Calculated properties

With HSE, we obtain for Pb<sub>2</sub>BaS<sub>3</sub> (I4/mmm) a calculated energy band gap of 1.8 eV.